Simulation summary

According to hybrid DFT (HSE06), a neutral Hf vacancy in a sheet of TiHf2Te6 (27-atom cell) has a workfunction of 5.49 eV.
At the DFT-PBEsol level, NbYSi (001) in #129 (15.4 Å film) shows a workfunction of 2.52 eV.